| Compound | Space group | Case | Theory | Result |
|---|---|---|---|---|
| Nb4Pt | C2/m | - | PBEsol | electronic DOS in a window of about ±0.2 eV centered on the Fermi energy 0.805 states/eV per atom |
| NiAu$_7$ | Fm-3m | substitutional silver impurity at the gold site (AgAu) (next to 10 Au and 2 Ni), 1 of 28 replaced | r2SCAN | substitution energy -0.13 eV |